DFT results

crystal & symmetry & case & method & remark & result \\
\hline
monoclinic HfO2 & P21/c & Ir on Hf's site, net spin 3 μB at charge +2 and 2 μB at charge +1, in a metastable form at charge +1 & HISS & the spin is unsure & configuration-coordinate difference ΔQ between the q = +2 and q = +1 equilibrium geometries 1.98 amu^½ Å; max. atomic displacement, +2/+1 0.15 Å \\
single Mn atom on bicrystalline freestanding monolayer h-BN, 21.8° tilt boundary, 5-7 ring structure with B-B bonds & - & as adsorbed, bottom-side approach & r2SCAN+rVV10 & - & Q_B(Mn) 0.51 e; local magnetic moment on the Mn atom from Hirshfeld partitioning 5.14 Bohr magnetons; total magnetization 5 Bohr magnetons; shortest Mn-B distance 2.33 Å; shortest Mn-N distance 2.42 Å \\
InGaZnO4 (amorphous, quench rate = 3 K/ps) & - & Ga atom (bonded to 4 O; 3.76 Å from the defect) at an O vacancy (charge 0; the missing O was bonded to 3 In; nearest metals In at 1.9 Å, In at 2.0 Å, In at 2.1 Å, Zn at 2.9 Å and Ga at 3.4 Å) & LAK on r2SCAN geometries & such values missed their lab check; a learned potential made the glass & nuclear quadrupole coupling constant C_Q of ⁷¹Ga -18.3 MHz \\
the transition state of the gas-phase reaction HN(CH3)2 + cyclo[OSiH2OSiH2OSiH2] → CH3N(CH3)SiH2OSiH2OSiH2OH & - & singlet path; second reactant: a molecular model of a siloxane ring of three Si; surface modeled: silica & ωB97X-D3(BJ) & - & interatomic distance R(H-N) of the cleaving bond 1.10 Å; MBO of the breaking H–N bond 0.75; interatomic distance R(Si-O) of the cleaving bond 2.53 Å; MBO of the breaking Si–O bond 0.21; interatomic distance R(H-O) of the incipient bond 1.44 Å; forming-bond H-O Mayer BO 0.25 \\
(2×1) Si(001) with H termination everywhere else & - & band of the Si-H stretch of SiH2 bonded to Cl and Ge (2 modes per cell) at the reacting site after the step SiH2Cl2(g) → SiH2Cl* + Cl* (at neighbouring atoms of two dimers in one row (bare Ge and bare Ge)), cell area 2.4 nm² & r2SCAN+rVV10 & the product may have lower forms & average length of the bonds undergoing the stretching vibration 1.484 Å; k_∥ (Cartesian, interatomic, along the bond) 16.7 eV/Å² \\
ZrSi & Cmcm & Si interstitial, lowest-energy non-dumbbell interstitial found, in an open site & PBEsol + dilute-defect thermodynamics with r2SCAN vibrations & not checked against measurements & log10 of the equilibrium defect site fraction (per lattice site) at 400 °C, on-stoichiometry -30.8; log10 c_eq (per lattice site) at 400 °C, Si-rich by 0.2 at.% -22.0; log10 c_eq (per lattice site) at 400 °C, Zr-rich by 0.2 at.% -46.1 \\
CCHCHC adsorbed on Ir(111) & - & - & rev-vdW-DF2 & - & net charge of the adsorbed species by Bader analysis -0.67 e; adsorbate-induced work function change, one adsorbate per 1.03 nm² -0.63 eV; ω_max of the adsorbate (harmonic) 3081 cm^-1 \\
dissociative ionization of gaseous RhHCl into RhH + Cl⁺ + 2 e⁻ by electron impact & - & - & r2SCAN-D4//ωB97X-D3(BJ) & not checked against measurements & reaction threshold energy from thermochemistry at 0 K 16.33 eV \\
gas-phase reaction Y(EtCp)3 + HF → Y(EtCp)2F + EtCpH & - & - & ωB97M(2)//PBE0-D3(BJ) & not checked against measurements & ΔrH(298 K) -42.9 kJ/mol \\
amorphous Al2O3 with 7.2 OH/nm² & - & band of the Al-O stretch of OH bonded to Al (the highest in wavenumber of 3 such; one mode per cell), cell area 1.1 nm² & rev-vdW-DF2 & not checked against measurements; one small patch, and a learned potential made the glass & infrared band strength per cell for out-of-plane polarisation 39 km/mol \\
Al(CH3CH(CH2)CH3)F2/Al3Ta(110) (Al-terminated) & - & - & rev-vdW-DF2 & this method missed its lab check on binding energies & harmonic free energy of adsorption at 10 Pa and 200 °C -0.85 eV; harmonic free energy of adsorption at 10 Pa and 300 °C -0.56 eV; harmonic free energy of adsorption at 10 Pa and 400 °C -0.27 eV \\
Ni at the Σ5 (310)[001] symmetric tilt grain boundary in fcc Rh & - & substituting for Rh, 1.09 solute atoms per nm² & LDA & the functionals differ on the solute's moment & μ(Ni solute) 0.00 Bohr magnetons \\
CH4 adsorbed on bare Ta(110) & - & coverage 0.81 per nm², intact & r2SCAN+rVV10 & - & net charge of the adsorbed species by Bader partitioning -0.03 e; work function change upon adsorption -0.11 eV \\
4H-SiC & P63mc & Cu on Si's site, 4H polytype, charge +1, spin 1, on the hexagonal site of Si, about C1 symmetry, nucleus: Cu with 4 C at 2.00 to 2.02 Å, part of the defect, 2.01 Å from the atom with the most spin & r2SCAN on HSE06 geometries & transition-metal guests' couplings missed their lab check; much of the isotropic part may be the PAW potential's error; the orbital term is left out, and may be large & isotropic hyperfine coupling constant a_iso for ⁶³Cu -135 MHz \\
MoOI2 on Mo(110) with 14.3 preadsorbed Si atoms per nm² & - & surface cell area 1.12 nm² & rev-vdW-DF2 & the surface itself rearranges & shortest Mo–Si bond length between adsorbate and surface 2.42 Å; shortest Mo(adsorbate)–Mo(surface) bond length 2.75 Å; shortest I–Si bond length between adsorbate and surface 2.61 Å; shortest O–Si bond length between adsorbate and surface 1.74 Å; longest molybdenum-iodine bond length in the adsorbate 2.98 Å; intramolecular Mo–O bond length of the adsorbed species 2.23 Å \\
amorphous In-Ga-Zn oxide (In:Ga:Zn = 10:1:1) & - & 13 non-hydroxyl O atoms (those within 4 Å of the defect) at interstitial H (charge -1; as a hydroxyl; nearest metals In at 2.6 Å, Ga at 2.6 Å, Ga at 2.8 Å, In at 2.8 Å and In at 3.1 Å) & r²SCAN & not checked against measurements; a learned potential made the glass; it may ionize in a larger cell; metals trap two of the electrons, and in HSE06 such forms are almost never as stable as charge +1; includes a lasting rearrangement of the glass; without the cell's charged background, about 0.2 eV higher per unit of positive charge & initial-state ⟨E_B(defect) − E_B(no defect)⟩ for the O 1s level of the same atoms 0.00 eV \\